Computed values

At the evGW0@r2SCAN level, ZrSn₂S₃Se₃ in P3m1, no. 156 shows a calculated direct gap Eg,dir of 1.708 eV.